Simulation summary

ditungsten boride (I4/mcm, #140), oxygen substitutional on boron, 25% O by HISS => density of states N(E) averaged over approximately EF ± 0.4 eV 0.360 states/eV per atom
Ba₄PdZn₃ (Pmm2, #25), neutral zinc monovacancy (site 2 of 3), 32-atom cell by r2SCAN+SOC => density of states N(E) averaged over approximately EF ± 0.4 eV 0.860 states/eV per atom
YScIr6B (F-43m) by PBEsol+SOC => density of states N(E) averaged over approximately EF ± 0.4 eV 0.591 states/eV per atom
Fe₁₁Si₅ (Pm3̄m, #221), tin substitutional on iron (next to 8 Fe), 9.09% Sn by r2SCAN+SOC => density of states N(E) averaged over approximately EF ± 0.4 eV 0.526 states/eV per atom, net μ_spin per cell 8.347 μ_B, maximum local spin moment 2.946 μ_B, maximum magnitude of the site-projected orbital moment 0.038 μ_B
HfSnTaSe₆ (R3, #146) by rev-vdW-DF2 => density of states N(E) averaged over approximately EF ± 0.4 eV 0.303 states/eV per atom, mixing energy relative to Hf₂TaSe₆ and Sn₂TaSe₆ in the R3̄ structure 8.611 meV atom⁻¹
TiTaSb (I4/mmm, #139), neutral titanium monovacancy, 30-atom cell by TM => density of states N(E) averaged over approximately EF ± 0.4 eV 0.664 states/eV per atom
PtPdSi (P4/nmm, #129), neutral palladium monovacancy, 24-atom cell by PBEsol => density of states N(E) averaged over approximately EF ± 0.4 eV 0.222 states/eV per atom
Ir₃Pt (P4/mmm, #123), palladium substitutional on platinum, 1 in 8 by PBEsol => density of states N(E) averaged over approximately EF ± 0.4 eV 1.044 states/eV per atom
Pb₃CdSn₂Te₆ (Pm, #6), neutral tellurium monovacancy (next to 2 Cd, 2 Pb and 2 Sn), 24-atom cell by r2SCAN => density of states N(E) averaged over approximately EF ± 0.4 eV 0.200 states/eV per atom
Y2Pt4AgAl3 (P-4m2) by SCAN+rVV10 => density of states N(E) averaged over approximately EF ± 0.4 eV 0.425 states/eV per atom
Pd₉AgBi₂ (P4/mmm, #123), neutral oxygen interstitial, 24-atom cell by r2SCAN+rVV10 => density of states N(E) averaged over approximately EF ± 0.4 eV 0.632 states/eV per atom
TiMnFeAl (F-43m) by r2SCAN (remark: doubtful) => density of states N(E) averaged over approximately EF ± 0.4 eV 0.560 states/eV per atom, spin polarization near the Fermi level -9.99 %, maximum local spin moment 3.330 μ_B
MgZnGa (P6̄m2, #187), silver substitutional on zinc, 1 in 12 by HISS => density of states N(E) averaged over approximately EF ± 0.4 eV 0.248 states/eV per atom
LaIr₂SnSb (Cmme, #67), indium substitutional on tin, 1 in 6 by r2SCAN => density of states N(E) averaged over approximately EF ± 0.4 eV 0.576 states/eV per atom
ordered W₀.₂₅Mo₁.₇₅N (Pmm2, #25), neutral tungsten-on-molybdenum antisite defect (site 7 of 7), 24-atom cell by LDA => density of states N(E) averaged over approximately EF ± 0.4 eV 0.616 states/eV per atom
MgPt8 (I4/mmm), Ag substituting for Pt (next to 1 Mg and 11 Pt), 1 in 24 by HSE06 => density of states N(E) averaged over approximately EF ± 0.4 eV 0.707 states/eV per atom
ordered Ba₀.₅Sr₀.₅RuO₃ (I4̄2m, #121) by r2SCAN+D3(BJ) => density of states N(E) averaged over approximately EF ± 0.4 eV 0.296 states/eV per atom, spin polarization near the Fermi level -67.75 %, maximum local spin moment 1.257 μ_B
Zr₄NbAu₃ (P4/mmm, #123), indium substitutional on gold (8-fold site), 1 in 12 by PBEsol => density of states N(E) averaged over approximately EF ± 0.4 eV 1.067 states/eV per atom
PtAgF₆ (P3̄1c, #163), oxygen substitutional on fluorine, 8.33% O by PBEsol => density of states N(E) averaged over approximately EF ± 0.4 eV 0.697 states/eV per atom
PdZn3 (C2/m), neutral N interstitial, 32-atom cell by r2SCAN+rVV10 => density of states N(E) averaged over approximately EF ± 0.4 eV 0.254 states/eV per atom
Ti₂VC₂ (C2/m, #12), neutral vanadium-on-titanium antisite defect (4-fold site), 30-atom cell by PBEsol => density of states N(E) averaged over approximately EF ± 0.4 eV 0.565 states/eV per atom
V2Ni13 (P-1) by HISS => density of states N(E) averaged over approximately EF ± 0.4 eV 0.646 states/eV per atom
B2 CoAl (Pm-3m) by LDA => density of states N(E) averaged over approximately EF ± 0.4 eV 0.492 states/eV per atom
fcc nickel, neutral hydrogen interstitial, 27-atom cell by PBEsol => density of states N(E) averaged over approximately EF ± 0.4 eV 1.477 states/eV per atom, spin polarization near the Fermi level -62.85 %, net μ_spin per cell 15.63 μ_B, maximum local spin moment 0.616 μ_B